formula; symmetry; system; functional; result
FeS2Se2Ti2; C2/m; under 20 GPa; GGA-PBE; DOS within ~0.2 eV of EF 0.452 states/eV per atom
CHfN2Ti2; P3m1; (0001)-plane biaxial strain: +1%; vdW-DF2; "DOS within ~0.2 eV of EF 0.408 states/eV per atom; strain energy 3.132 meV atom⁻¹; average in-plane stress (σxx + σyy)/2 (tensile > 0) 4.481 GPa"
Co6RhRu; Pmm2; +5.4% [010]/[001] shear strain; GGA-PBEsol; "DOS within ~0.2 eV of EF 1.150 states/eV per atom; spin polarization near EF -10.55 %; maximum local spin moment 1.636 μB; strain energy 11.29 meV atom⁻¹; shear stress τ 5.870 GPa"
Cr3Se4; C2/m; in the unit cell of Cr3Te4; LAK; "DOS within ~0.2 eV of EF 0.295 states/eV per atom; spin polarization near EF 100 %; maximum local spin moment 3.764 μB"